Relaxed structures from a DFT study of In on Si's site near the interface of amorphous SiO2 on amorphous InGaZnO4

They can include metastable forms and reference structures, such as a clean host or a free molecule. Learned potentials proposed many of the starting structures, and made any amorphous part.

A periodic cell (Ga40In41O300Si69Zn40, net moment 1 μB), relaxed in HSE06:
490
Lattice="11 11 0 -11 11 0 0 0 26.3236" pbc="T T T"
O -4.097 4.563 0.007
Si -1.663 10.061 0.065
Si 9.327 10.089 0.084
O -4.097 15.556 0.1
O -3.354 9.966 0.15
O 7.639 9.985 0.19
O -1.199 11.533 0.346
O 9.782 11.561 0.373
O 6.743 12.913 0.412
O 4.664 14.769 0.53
O 1.558 18.512 0.52
Zn -2.128 2.163 0.572
Zn 0.446 5.822 0.6
O 1.548 7.535 0.56
O -4.23 12.896 0.589
Zn -2.103 13.126 0.61
O -6.325 14.76 0.641
Zn 0.44 16.809 0.558
O 2.194 2.517 0.738
Ga -4.692 11.139 0.74
Ga 6.291 11.179 0.722
O 2.162 13.538 0.701
O -8.78 10.482 0.824
O 2.212 10.51 0.823
In -5.6 5.807 0.901
In 5.406 5.825 0.956
O -1.464 6.066 0.98
O -1.455 17.071 0.97
O -4.344 7.463 1.088
O 6.671 7.475 1.128
O -1.003 9.046 1.17
O -0.987 20.062 1.162
In -2.388 7.604 1.872
In -2.356 18.613 1.876
Ga 0.928 19.712 1.931
Zn 3.006 3.886 2.002
Ga 0.907 8.713 1.96
Zn 2.995 14.894 1.967
O -1.934 3.224 2.169
O 1.053 4.744 2.201
In -9.072 12.016 2.205
In 1.926 12.035 2.193
O -1.927 14.217 2.186
O 1.048 15.749 2.181
O -4.962 10.734 2.487
O 6.036 10.782 2.474
O 4.317 5.429 2.702
O 4.323 16.409 2.661
Zn -6.398 9.374 2.761
Zn 4.6 9.396 2.757
Ga -0.302 3.608 2.866
O -8.289 8.461 2.858
O 2.711 8.478 2.871
Ga -0.298 14.616 2.87
O -0.042 7.48 3.11
O -10.246 10.259 3.11
O 0.746 10.268 3.113
O -0.046 18.488 3.091
O -5.016 13.832 3.225
O 5.993 13.836 3.184
O 0.445 2.002 3.307
O 0.453 13.011 3.313
O -7.489 10.935 3.381
O 3.511 10.951 3.379
Zn -3.15 13.491 3.447
O 3.124 13.546 3.431
Zn 7.859 13.497 3.446
O -7.877 13.535 3.457
O -2.844 8.543 3.655
O 8.163 8.557 3.651
Zn 3.652 7.006 3.78
Zn 7.41 10.306 3.845
Ga -5.459 15.508 3.814
Ga 5.547 15.507 3.792
Zn 3.658 17.982 3.758
O -3.988 5.605 3.923
Zn 0.793 5.901 3.923
Zn -3.592 10.294 3.866
O -3.992 16.605 3.928
Zn 0.792 16.911 3.902
In -5.964 12.193 4.04
In 5.042 12.208 4.025
Ga -8.774 9.856 4.174
Ga 2.226 9.874 4.178
O -2.454 11.843 4.232
O 8.551 11.847 4.225
O -5.87 8.198 4.292
O 5.139 8.221 4.287
O -0.646 4.514 4.504
O -0.642 15.526 4.502
In -0.369 0.624 4.646
In -0.372 11.625 4.645
In -1.065 8.164 4.79
In -1.061 19.167 4.784
Zn -4.166 7.389 4.864
Zn 6.838 7.396 4.851
O 2.408 17.13 4.937
O 2.409 6.133 4.955
Ga -8.45 13.197 5.184
Ga 2.549 13.201 5.163
O -4.833 10.883 5.282
O 6.176 10.897 5.271
In -2.594 4.936 5.377
O -9.277 11.557 5.406
O 1.725 11.559 5.399
In -2.592 15.939 5.377
O -6.248 15.573 5.473
O 4.752 15.576 5.454
O -3.708 14.17 5.609
O 7.287 14.166 5.591
O -8.386 9.01 5.72
O 2.608 9.017 5.722
O -0.466 9.847 5.713
O -0.461 20.845 5.71
O -2.42 6.947 5.83
O -2.421 17.953 5.822
O -6.76 12.867 5.919
O 4.243 12.879 5.901
Zn -5.943 9.309 5.995
Zn 5.069 9.322 5.99
O 0.179 7.015 6.109
O 0.178 18.014 6.104
O -0.906 1.86 6.304
O 1.86 3.553 6.272
Zn -0.138 3.651 6.342
Ga 3.144 4.976 6.305
O -0.899 12.861 6.304
O 1.859 14.554 6.25
Zn -0.134 14.655 6.338
Ga 3.139 15.972 6.287
In -3.074 12.258 6.361
In 7.918 12.254 6.351
Ga 1.881 7.528 6.529
Ga 1.879 18.524 6.524
Ga 5.64 14.527 6.741
Ga -5.356 14.525 6.754
O -4.763 7.956 6.976
O 6.232 7.959 6.977
O -1.559 4.786 7.287
In -9.005 10.481 7.264
In 1.99 10.486 7.262
O -1.556 15.79 7.285
O 2.977 17.37 7.449
O 2.987 6.382 7.459
Ga -0.992 6.622 7.515
O -2.828 10.521 7.459
O 8.172 10.521 7.455
Ga -0.99 17.624 7.513
Zn -0.963 9.83 7.595
O -6.763 10.146 7.573
O 4.243 10.157 7.564
Ga 4.492 11.979 7.649
O -4.881 12.836 7.609
O 6.119 12.842 7.603
Zn -0.963 20.83 7.59
O -4.419 4.911 7.679
Ga -6.506 11.966 7.66
O -4.418 15.914 7.688
Ga -3.472 8.859 7.907
Ga 7.528 8.858 7.902
O -7.016 14.889 7.902
O 3.983 14.887 7.898
O 1.577 8.623 8.191
O -8.268 12.257 8.194
O 2.731 12.262 8.172
O 1.571 19.616 8.184
Zn -0.654 1.654 8.339
O -1.781 8.128 8.256
Zn -0.649 12.656 8.343
O -1.782 19.128 8.254
Ga 2.379 3.021 8.45
Zn -5.297 6.625 8.393
Zn 5.703 6.631 8.398
O -10.694 10.982 8.447
O -2.522 13.232 8.444
O 8.473 13.232 8.447
O 0.304 10.982 8.458
Ga 2.383 14.019 8.458
Ga -3.044 4.033 8.604
Ga -3.043 15.03 8.605
O 0.545 3.254 8.74
O 0.551 14.257 8.735
O 0.36 6.158 8.786
O 0.359 17.16 8.787
In 2.287 6.971 9.406
Ga -4.206 12.489 9.399
Ga 6.795 12.493 9.4
In 2.288 17.966 9.401
O -6.652 7.631 9.486
O 4.351 7.645 9.504
O -4.149 9.123 9.613
O 6.844 9.134 9.605
Ga -0.226 4.679 9.663
In -6.248 9.608 9.73
In 4.746 9.626 9.709
O -5.982 11.706 9.675
O 5.018 11.721 9.674
Ga -0.221 15.678 9.662
Zn -6.183 15.084 9.824
Zn 4.814 15.084 9.822
O -2.058 4.897 9.926
O -4.387 14.306 9.928
O 6.61 14.311 9.93
O -2.053 15.883 9.929
Zn 0.91 9.645 9.997
Zn 0.899 20.634 9.984
O -7.894 14.02 10.243
O 3.106 14.014 10.252
O -4.698 6.141 10.43
O -4.696 17.143 10.427
O 3.492 5.56 10.561
O 3.494 16.554 10.569
O -8.162 10.109 10.724
O 2.854 10.123 10.737
O -3.342 11.723 10.821
O 7.652 11.733 10.835
In -2.66 9.706 10.919
In 8.332 9.71 10.91
O -0.696 10.343 10.886
O 10.291 10.351 10.852
In -7.872 12.111 10.963
In 3.146 12.118 11.009
O 1.386 7.992 11.098
O 1.376 18.984 11.092
Ga -3.064 5.844 11.221
Ga -3.064 16.828 11.22
O 0.524 4.973 11.327
Ga -6.216 6.73 11.309
Ga 4.786 6.735 11.306
O 0.531 15.962 11.327
O -1.233 2.51 11.443
Zn 2.359 4.284 11.511
O -1.223 13.486 11.455
Zn 2.366 15.281 11.528
O -2.014 7.273 11.686
O -2.014 18.255 11.683
In -3.248 13.635 11.816
In 7.743 13.66 11.812
Ga -0.42 0.896 11.852
Ga -0.408 11.881 11.893
O 1.278 1.583 11.973
O -6.236 8.496 12.017
O 1.288 12.582 12.009
O 4.756 8.486 12.061
O -5.261 13.48 12.344
In 0.133 6.908 12.359
O 5.732 13.495 12.36
In 0.127 17.896 12.358
Zn -0.437 3.844 12.626
O -3.395 4.633 12.572
Zn -0.427 14.825 12.625
O -3.395 15.615 12.567
In -8.312 8.905 12.699
In 2.712 8.898 12.719
O -3.426 9.499 12.834
O 7.572 9.489 12.823
O 4.579 5.701 13.045
O -7.391 12.101 13.023
O 3.62 12.128 13.071
O 4.57 16.711 13.074
O 2.464 4.163 13.441
O 2.206 6.849 13.382
O 9.927 11.04 13.418
O 2.191 17.846 13.38
Zn -2.485 7.905 13.541
Ga -5.242 9.185 13.509
Ga 5.76 9.192 13.533
O -1.059 11.026 13.466
Si -5.896 12.53 13.517
Si 5.127 12.537 13.548
O 2.469 15.162 13.46
Zn -2.49 18.896 13.53
O -0.746 5.504 13.671
O -0.589 8.375 13.728
O -9.635 10.121 13.731
O 1.393 10.114 13.726
O -5.082 11.131 13.702
O 5.939 11.133 13.687
O -0.748 16.482 13.663
O -0.6 19.379 13.706
Zn -3.092 11.184 13.844
Zn 7.916 11.21 13.773
Si 3.137 5.609 13.875
In -5.041 15.219 13.868
In 5.964 15.223 13.884
Si 3.124 16.618 13.898
In 1.927 2.051 13.972
O -2.768 13.094 14.01
In 1.927 13.063 14.009
O 8.243 13.11 14.021
O -0.124 2.685 14.142
Si -0.161 20.871 14.145
Si -0.124 9.859 14.166
O -0.131 13.672 14.154
O -4.34 7.741 14.379
O 6.665 7.75 14.392
O -6.932 9.138 14.451
O 4.099 9.206 14.524
O -5.975 13.568 14.726
O 5.116 13.547 14.778
Si -1.509 2.556 14.981
Si -1.525 13.537 14.978
Si -1.224 5.47 15.213
Si -1.232 16.446 15.202
O -2.345 6.645 15.429
O -2.34 17.631 15.414
O -4.63 5.291 15.518
O 3.474 5.616 15.452
O -4.625 16.289 15.504
O 3.418 16.628 15.488
O -1.866 4.032 15.559
Si -3.996 6.723 15.611
O -1.881 15.013 15.556
Si -3.986 17.72 15.611
O -0.62 21.032 15.709
O -0.497 10.019 15.752
O -8.933 12.935 15.945
Si -6.951 9.563 16.026
O 2.089 12.978 15.982
Si 4.068 9.67 16.09
O 0.036 16.719 16.146
O -1.255 1.556 16.219
O 0.043 5.749 16.158
O -5.539 10.312 16.238
O -1.295 12.514 16.2
O 5.404 10.554 16.306
O -8.221 10.451 16.424
O -3.023 10.616 16.362
O 2.759 10.497 16.513
O 7.921 10.784 16.491
Si -1.445 10.971 16.639
Si 9.53 11.021 16.659
Si 3.644 5.083 16.976
O -4.381 7.395 17.024
O 6.658 7.402 17.028
O -6.878 8.319 17.033
O -4.64 12.631 17.005
O -6.571 14.698 17.05
Si 3.579 16.096 17.015
O 4.207 8.431 17.103
Si -4.426 11.041 17.116
Si -8.483 11.922 17.078
Si 2.463 11.973 17.149
O 4.36 14.708 17.06
Si 6.525 11.182 17.256
O 6.297 12.776 17.397
O 2.132 4.933 17.558
Si 0.639 5.532 17.628
O 2.075 15.943 17.626
Si 0.586 16.573 17.641
Si -5.9 13.399 17.714
O -7.113 12.328 17.848
O 4.507 6.075 17.925
Si -5.774 7.467 17.851
Si 5.271 7.486 17.863
Si 4.943 13.508 17.937
O 3.778 12.393 18.015
O 4.464 17.057 17.984
O -1.107 10.81 18.199
O 9.975 10.788 18.183
O -9.608 11.821 18.239
O 1.265 11.886 18.234
O 0.661 6.993 18.324
O 0.653 18.07 18.258
O -0.336 4.563 18.488
O -0.452 15.705 18.538
O -4.474 10.548 18.66
O 6.495 10.544 18.741
Si 0.022 0.675 19.048
Si -0.12 11.802 19.029
O -0.919 13.197 19.146
O -5.28 13.758 19.146
O -0.724 2.082 19.304
O -5.298 8.124 19.264
O 5.739 8.086 19.302
O 5.332 14.081 19.408
O 2.663 19.193 19.588
Si -0.718 14.668 19.746
Si 1.257 18.405 19.702
Si -0.526 3.598 19.764
Si 1.077 7.487 19.785
O 2.605 8.024 19.782
Si -5.1 9.643 19.842
Si 5.859 9.607 19.881
O 3.061 4.755 20.313
O 0.134 8.681 20.31
O -6.609 10.037 20.311
O 4.331 9.989 20.273
O -10.692 10.985 20.469
O 0.148 11.266 20.525
O 3.078 14.825 20.514
O 1.534 17.026 20.477
O 0.251 19.347 20.544
In -6.225 14.666 20.564
O 0.812 3.64 20.676
O -1.783 4.077 20.687
O 0.565 14.613 20.711
Si 4.676 14.809 20.672
O -1.983 15.093 20.688
O 4.99 5.732 20.804
O 0.94 6.266 20.842
O 5.128 16.36 20.821
Si -7.607 8.893 20.857
Si 3.295 8.944 20.924
Si 1.78 15.567 21.09
Si 1.693 4.883 21.172
O -4.237 9.794 21.194
O 6.695 9.761 21.245
Si 0.557 9.913 21.28
Si 0.662 20.695 21.354
O 2.136 9.813 21.624
O -6.886 7.724 21.73
O -8.761 9.618 21.724
Si -5.998 6.412 22.037
O 4.006 7.931 21.992
O 5.051 14.014 22.022
Si 4.909 6.61 22.178
Si -2.107 3.943 22.264
O -4.489 6.863 22.342
Si -2.269 14.935 22.275
O 6.462 6.955 22.388
O -6.249 13.927 22.388
O 7.624 13.99 22.515
O -3.597 14.055 22.511
O 1.946 4.815 22.749
O -0.17 9.809 22.697
Si -4.22 10.326 22.745
O 1.889 15.78 22.683
O -0.133 20.756 22.737
O -2.086 8.004 22.806
Si 6.79 10.352 22.763
O -2.103 19.004 22.846
O -4.896 11.776 22.933
O 6.124 11.821 22.891
O -0.769 3.426 23.004
O -2.418 5.384 22.987
O 8.381 10.581 23.023
Si 6.184 13.421 22.992
O -0.941 14.377 23.005
O -2.511 16.391 23.001
O -2.646 10.566 23.077
Si -4.957 13.371 23.128
Si -3.133 6.842 23.176
Si -3.172 17.866 23.215
O 4.348 16.607 23.31
O 4.367 5.685 23.405
Si -1.554 9.432 23.387
Si -1.55 20.439 23.392
O -4.86 9.263 23.757
O 6.173 9.34 23.835
Si 2.903 16.102 23.882
Si 2.939 5.115 23.966
O 5.852 13.901 24.506
Si -0.396 3.468 24.583
Si -0.467 14.451 24.558
O -5.104 13.773 24.69
O 2.354 17.378 24.73
O 0.776 2.393 24.844
O 2.999 3.748 24.835
O 2.363 6.376 24.815
O -3.424 6.888 24.779
O 0.73 13.396 24.797
O 2.961 14.733 24.761
O -3.463 17.891 24.817
O -1.299 9.359 24.973
O -1.332 20.4 24.982
O -8.154 9.116 25.076
O 2.839 9.12 25.096
O -7.98 11.96 25.108
O 2.986 11.965 25.082
O -0.14 15.952 25.13
O -0.089 4.959 25.179
O -1.837 3.198 25.312
Si 2.284 2.398 25.445
Si 2.24 13.405 25.406
O -1.872 14.185 25.357
In -2.284 5.283 25.627
In -4.8 8.454 25.596
In 6.201 8.475 25.65
In -2.315 16.271 25.647
Si 2.757 18.609 25.709
Si 2.757 7.628 25.764
Si -7.793 10.513 25.872
Si 3.191 10.532 25.869
Si 5.981 14.228 26.082
O -6.693 7.297 26.182
O 4.309 7.329 26.246
Si -4.997 14.196 26.232
O -6.177 10.331 26.274
O 4.804 10.357 26.28

A periodic cell (Ga40In41O300Si69Zn40, charge -1), relaxed in HSE06:
490
Lattice="11 11 0 -11 11 0 0 0 26.3236" pbc="T T T"
O -6.233 10.309 0.004
O -4.173 15.552 0.036
Si -1.683 10.052 0.07
Si 9.313 10.112 0.119
O 4.673 10.317 0.119
O -3.375 9.962 0.157
O 7.64 9.908 0.262
O -1.212 11.515 0.385
O 6.693 12.86 0.383
O -4.269 12.89 0.538
O 4.646 14.746 0.537
O 1.594 18.482 0.53
Zn 0.435 5.798 0.571
O 1.543 7.497 0.552
O 9.724 11.56 0.566
Zn -2.151 13.082 0.622
Zn 8.808 13.17 0.597
O -6.375 14.726 0.629
O 2.134 2.472 0.743
Ga -4.726 11.135 0.728
Ga 6.258 11.109 0.695
O 2.134 13.517 0.698
Zn 0.454 16.838 0.659
O -8.86 10.415 0.826
O 2.045 10.452 0.81
In -5.591 5.781 0.9
In 5.318 5.793 0.91
O -1.473 6.038 0.969
O -4.332 7.436 1.09
O 6.587 7.446 1.065
O -0.956 20.009 1.095
O -1.011 9.026 1.155
O -1.437 17.008 1.237
In -2.445 18.67 1.776
In -2.373 7.578 1.879
Ga 0.914 8.742 1.91
Ga 0.978 19.745 1.895
Zn 2.97 3.859 1.987
Zn 3.002 14.869 1.961
O -1.959 3.247 2.186
O 1.042 4.732 2.19
In -9.106 11.995 2.212
In 1.878 12.021 2.185
O -1.95 14.216 2.172
O 1.073 15.725 2.218
O -4.957 10.748 2.488
O 6.039 10.797 2.479
O 4.287 5.422 2.689
Zn 4.587 9.407 2.675
O 4.331 16.409 2.663
O -8.232 8.479 2.843
O 2.71 8.481 2.842
Zn -6.384 9.383 2.751
Ga -0.317 3.609 2.867
Ga -0.32 14.626 2.868
O -0.038 7.488 3.091
O -10.239 10.269 3.117
O 0.723 10.257 3.139
O 0.09 18.533 3.115
O -5.022 13.833 3.217
O 5.989 13.841 3.191
O 0.438 2.014 3.331
O 3.487 10.953 3.329
O 0.423 13.013 3.308
O -7.495 10.947 3.369
O 3.113 13.537 3.427
O -7.885 13.537 3.458
Zn -3.155 13.504 3.466
Zn 7.851 13.496 3.463
O -2.833 8.55 3.647
O 8.17 8.572 3.592
Zn 3.654 7.017 3.764
Zn 7.407 10.314 3.835
Ga -5.48 15.508 3.796
Ga 5.553 15.512 3.796
Zn 3.675 17.989 3.758
O -3.982 5.612 3.923
Zn 0.804 5.91 3.89
Zn -3.587 10.299 3.859
O -4.015 16.603 3.917
Zn 0.818 16.909 3.903
In -5.971 12.197 4.036
In 5.027 12.198 3.996
O 5.139 8.241 4.248
Ga -8.762 9.847 4.168
Ga 2.23 9.864 4.158
O -2.454 11.849 4.237
O 8.547 11.852 4.24
O -5.853 8.209 4.301
O -0.639 4.529 4.504
O -0.651 15.535 4.499
In -0.373 0.623 4.655
In -0.372 11.623 4.651
In -1.047 19.158 4.727
Zn 6.84 7.412 4.792
In -1.047 8.173 4.778
O 2.41 6.143 4.946
Zn -4.151 7.399 4.859
O 2.429 17.14 4.95
Ga -8.459 13.197 5.181
Ga 2.548 13.205 5.16
O -4.828 10.891 5.28
O 6.17 10.903 5.267
In -2.583 4.947 5.372
O -9.28 11.556 5.414
O 1.728 11.563 5.394
In -2.604 15.963 5.365
O -6.256 15.568 5.463
O 4.76 15.582 5.459
O -3.702 14.177 5.602
O 7.295 14.179 5.598
O -8.387 9.011 5.72
O 2.614 9.019 5.709
O -0.476 9.851 5.729
O -0.493 20.837 5.693
O -2.41 6.959 5.825
O -2.433 17.981 5.774
O -6.767 12.864 5.917
O 4.244 12.876 5.886
Zn -5.93 9.315 5.998
Zn 5.072 9.324 5.969
O 0.184 7.027 6.113
O 0.175 18.018 6.1
O 1.859 14.56 6.249
O -0.907 1.867 6.309
O 1.859 3.557 6.274
Zn -0.138 3.657 6.337
Ga 3.14 4.979 6.295
In 7.914 12.254 6.35
O -0.895 12.867 6.306
Zn -0.142 14.665 6.323
Ga 3.148 15.973 6.295
In -3.074 12.261 6.359
Ga 1.888 7.532 6.523
Ga 1.88 18.519 6.516
Ga -5.356 14.532 6.747
Ga 5.653 14.536 6.74
O -4.757 7.963 6.99
O 6.222 7.965 6.972
O -1.558 4.795 7.288
In -9 10.482 7.265
In 1.989 10.49 7.252
O -1.563 15.81 7.273
O 2.991 6.383 7.454
Ga -0.988 6.632 7.514
O -2.832 10.534 7.479
O 8.167 10.531 7.468
O 2.974 17.371 7.458
Ga -0.98 17.633 7.511
Zn -0.965 9.836 7.607
O -6.759 10.151 7.572
O 4.245 10.161 7.553
Ga 4.494 11.983 7.626
O -4.88 12.844 7.602
O 6.118 12.851 7.6
Zn -0.968 20.827 7.571
O -4.418 4.918 7.69
Ga -6.505 11.973 7.658
O -4.419 15.922 7.68
Ga -3.468 8.866 7.92
Ga 7.523 8.861 7.89
O -7.013 14.891 7.901
O 3.984 14.888 7.894
O 1.587 8.628 8.187
O -8.267 12.258 8.202
O 2.735 12.265 8.164
O -1.79 19.127 8.243
O 1.573 19.618 8.185
Zn -0.653 1.655 8.336
O -1.78 8.132 8.265
Zn -0.645 12.662 8.339
Zn -5.287 6.635 8.405
Zn 5.699 6.637 8.39
O -10.7 10.978 8.437
O -2.519 13.242 8.437
Ga 2.381 3.025 8.451
O 0.31 10.988 8.459
O 8.472 13.238 8.451
Ga 2.383 14.02 8.453
Ga -3.038 4.04 8.604
Ga -3.042 15.039 8.597
O 0.548 3.256 8.744
O 0.553 14.262 8.736
O 0.363 6.162 8.789
O 0.359 17.167 8.793
In 2.291 6.975 9.405
Ga -4.198 12.495 9.392
Ga 6.795 12.5 9.398
In 2.291 17.974 9.404
O -6.649 7.638 9.495
O 4.354 7.648 9.505
O -4.147 9.123 9.628
O 6.844 9.135 9.599
Ga -0.219 4.681 9.668
In -6.245 9.616 9.731
In 4.747 9.631 9.692
O -5.975 11.712 9.67
O 5.021 11.724 9.668
Ga -0.218 15.682 9.665
Zn -6.178 15.086 9.822
Zn 4.815 15.089 9.815
O -2.053 4.896 9.931
O -4.381 14.312 9.92
O 6.61 14.316 9.932
O -2.05 15.884 9.924
Zn 0.92 9.65 9.999
Zn 0.902 20.637 9.981
O -7.891 14.026 10.246
O 3.108 14.015 10.247
O -4.692 6.151 10.436
O -4.693 17.146 10.429
O 3.497 5.565 10.562
O 3.499 16.557 10.569
O -8.157 10.116 10.729
O 2.861 10.125 10.734
O -3.332 11.725 10.811
O 7.655 11.741 10.834
In -2.655 9.709 10.931
In 8.333 9.72 10.895
O -0.69 10.345 10.884
O 10.296 10.357 10.85
In -7.865 12.118 10.966
In 3.16 12.12 11.005
O 1.393 7.995 11.1
O 1.382 18.99 11.097
Ga -3.058 5.849 11.225
Ga -3.062 16.825 11.218
O 0.534 4.973 11.331
Ga -6.213 6.733 11.316
Ga 4.79 6.74 11.31
O 0.533 15.963 11.329
O -1.223 2.513 11.447
Zn 2.372 4.291 11.522
O -1.217 13.488 11.458
Zn 2.369 15.282 11.524
O -2.003 7.271 11.692
O -2.008 18.247 11.681
In -3.244 13.628 11.816
In 7.753 13.67 11.808
Ga -0.409 0.899 11.856
Ga -0.401 11.883 11.893
O 1.287 1.586 11.982
O -6.238 8.495 12.032
O 1.298 12.577 12.004
O 4.757 8.488 12.073
O -5.262 13.472 12.318
In 0.145 6.907 12.365
O 5.747 13.485 12.367
In 0.132 17.897 12.359
Zn -0.419 3.84 12.636
O -3.394 4.638 12.574
Zn -0.428 14.83 12.631
O -3.388 15.609 12.565
In -8.307 8.912 12.716
In 2.72 8.903 12.729
O -3.411 9.492 12.848
O 7.572 9.496 12.807
O 4.589 5.703 13.047
O -7.384 12.103 13.025
O 3.635 12.12 13.066
O 4.575 16.708 13.074
O 2.218 6.854 13.383
O 9.931 11.04 13.416
O 2.198 17.847 13.383
O 2.476 4.171 13.452
Zn -2.475 7.896 13.55
Ga -5.239 9.186 13.518
Ga 5.766 9.193 13.543
O -1.05 11.026 13.464
Si -5.881 12.527 13.502
O 2.472 15.162 13.455
Zn -2.488 18.903 13.519
Si 5.136 12.534 13.557
O -0.727 5.499 13.677
O -0.577 8.376 13.728
O -9.636 10.12 13.749
O 1.4 10.117 13.741
O -5.07 11.126 13.676
O 5.949 11.131 13.722
Zn 7.924 11.219 13.746
O -0.742 16.486 13.669
O -0.599 19.381 13.7
Si 3.151 5.618 13.888
Zn -3.084 11.175 13.868
In -5.03 15.219 13.873
In 5.969 15.221 13.887
Si 3.128 16.615 13.897
In 1.94 2.054 13.985
O -2.757 13.084 14.014
In 1.934 13.056 14
O 8.25 13.117 14.018
O -0.116 2.674 14.15
Si -0.121 9.861 14.172
O -0.123 13.671 14.155
Si -0.165 20.871 14.152
O -4.346 7.737 14.38
O 6.686 7.755 14.39
O -6.924 9.162 14.471
O 4.113 9.211 14.541
O -5.929 13.556 14.716
O 5.115 13.55 14.781
Si -1.503 2.551 14.988
Si -1.516 13.533 14.982
Si -1.211 5.472 15.22
Si -1.229 16.444 15.209
O -2.345 6.643 15.409
O -2.328 17.635 15.429
O -4.625 5.287 15.522
O 3.493 5.644 15.462
O -1.883 15.01 15.549
O -4.609 16.295 15.499
O 3.423 16.623 15.487
O -1.849 4.031 15.564
Si -3.993 6.721 15.611
Si -3.975 17.726 15.616
O -0.65 21.018 15.707
O -0.519 10.017 15.751
Si -6.935 9.605 16.044
O -8.894 12.962 15.952
O 2.127 12.979 15.966
Si 4.073 9.651 16.116
O -1.27 1.537 16.216
O 0.041 5.78 16.17
O -5.536 10.382 16.238
O -1.271 12.519 16.21
O 0.041 16.693 16.155
O 5.412 10.517 16.376
O -3.032 10.663 16.385
O -8.209 10.483 16.452
O 2.768 10.494 16.525
O 7.917 10.762 16.578
Si -1.445 10.978 16.656
Si 9.525 11.006 16.683
Si 3.645 5.079 16.984
O -4.364 7.395 17.026
O 6.647 7.408 17.023
O -6.583 14.691 17.004
Si 3.587 16.098 17.016
O -6.841 8.36 17.052
O 4.178 8.387 17.104
Si -8.456 11.963 17.105
Si 2.473 11.976 17.144
O -4.635 12.681 17.11
O 4.373 14.712 17.065
Si -4.434 11.091 17.153
Si 6.521 11.163 17.333
O 6.293 12.763 17.431
O 2.129 4.938 17.541
Si 0.642 5.542 17.641
O 2.087 15.947 17.632
Si 0.584 16.542 17.653
Si -5.908 13.464 17.806
Si -5.755 7.477 17.857
Si 5.266 7.471 17.873
O -7.098 12.354 17.894
O 4.527 6.045 17.956
O 3.773 12.402 18.028
Si 4.943 13.512 17.954
O 4.471 17.071 17.971
O -1.09 10.79 18.209
O 10.016 10.771 18.19
O -9.61 11.875 18.234
O 1.255 11.911 18.2
O 0.623 18.04 18.27
O 0.675 6.991 18.357
O -0.346 4.561 18.468
O -0.431 15.642 18.541
O -4.479 10.537 18.676
O 6.47 10.564 18.837
Si 0.026 0.712 19.045
Si -0.096 11.775 19.041
O -0.926 13.149 19.196
O -5.34 13.936 19.204
O -0.782 2.089 19.263
O -5.276 8.108 19.278
O 5.738 8.085 19.295
O 5.318 14.101 19.422
O 2.646 19.124 19.615
Si -0.533 3.597 19.749
Si 1.201 18.405 19.718
Si -0.723 14.63 19.77
Si 1.061 7.413 19.856
O 2.602 7.917 19.893
Si -5.112 9.634 19.854
Si 5.825 9.575 19.937
O 4.287 9.924 20.314
O -6.635 10.003 20.287
O 3.059 4.902 20.4
O 0.141 8.64 20.363
O 3.05 14.939 20.43
O -10.67 11.047 20.475
O 0.252 11.223 20.512
O 0.212 19.415 20.495
O 0.797 3.578 20.647
Si 4.639 14.87 20.649
In -6.112 15.107 20.585
O 1.384 17.045 20.553
O -1.797 4.091 20.664
O 0.563 14.572 20.736
O -1.985 15.082 20.691
O 5.136 16.404 20.808
O 0.819 6.179 20.864
Si -7.624 8.869 20.86
Si 3.316 8.838 21.015
Si 1.74 15.58 21.095
Si 1.69 4.827 21.155
O 5.749 5.84 21.198
O -4.267 9.786 21.215
O 6.623 9.668 21.337
Si 0.593 9.872 21.312
Si 0.653 20.736 21.333
O -8.778 9.606 21.714
O 2.149 9.705 21.725
O -6.89 7.73 21.762
O 4.936 14.098 22.032
Si -5.989 6.424 22.05
O 4.107 7.877 22.06
Si -2.128 3.976 22.235
O -6.211 13.952 22.237
Si -2.313 15.007 22.278
Si 5.059 6.594 22.394
O -4.481 6.868 22.362
O 7.527 14.132 22.479
O -3.558 14.045 22.583
O -0.189 9.862 22.705
O 6.105 11.918 22.684
O 1.916 15.74 22.686
O -0.142 20.79 22.713
O 1.808 4.716 22.765
O -2.097 8.044 22.801
Si -4.249 10.348 22.758
Si 6.782 10.458 22.761
O 8.386 10.701 22.921
O -4.934 11.787 22.925
Si 6.117 13.495 22.939
O -2.632 16.494 22.875
O -2.186 19.123 22.88
O -0.844 3.365 22.997
O -2.361 5.426 22.973
O -0.956 14.551 23.047
O -2.673 10.597 23.083
Si -4.995 13.397 23.059
Si -3.111 6.86 23.174
O 6.296 7.163 23.335
O 4.366 16.599 23.318
O 4.263 5.582 23.407
Si -1.572 9.472 23.382
Si 9.426 9.559 23.367
Si -3.089 17.918 23.439
O -4.874 9.283 23.785
Si 2.833 5.051 23.936
Si 2.928 16.065 23.882
O 6.195 9.731 24.058
O 5.801 13.868 24.488
Si -0.455 3.405 24.57
O -5.207 13.762 24.642
Si -0.474 14.488 24.59
O 2.363 17.335 24.731
O 2.265 6.335 24.784
O -3.406 6.883 24.78
O 0.717 13.41 24.77
O 2.974 14.693 24.761
O 0.699 2.314 24.852
O 2.905 3.703 24.852
O -1.337 20.619 24.95
O -1.32 9.38 24.968
O -8.163 9.075 25.075
O 2.788 9.091 25.09
O -8.044 11.909 25.13
O 2.932 11.919 25.112
O -2.969 17.957 25.062
O -0.136 4.89 25.18
O -1.897 3.146 25.307
O -0.137 15.944 25.265
Si 2.212 2.349 25.446
Si 2.217 13.381 25.402
O -1.868 14.159 25.39
In 6.225 8.358 25.516
In -2.3 5.251 25.617
In -4.787 8.427 25.597
Si 2.714 7.579 25.713
Si 2.772 18.565 25.701
Si -7.84 10.468 25.888
Si 3.107 10.484 25.906
In -2.262 16.179 25.913
O 4.281 7.271 26.139
Si 5.947 14.188 26.065
O -6.673 7.264 26.161
Si -5.062 14.176 26.172
O -4.121 4.523 26.305
